Simulation summary

r²SCAN run on NiPdAg2O4 [P2/m], +2% biaxial strain in the (001) plane finished: longest distance from Ag to its first shell of neighbours = 2.157 Å, strain normal to the (001) plane = -2.054 %
mBEEF run on LaCaNaBr6 [No. 143], ε_biax = -2.25% in the (11-20) plane, all other strains zero finished: calculated band gap = 3.48 eV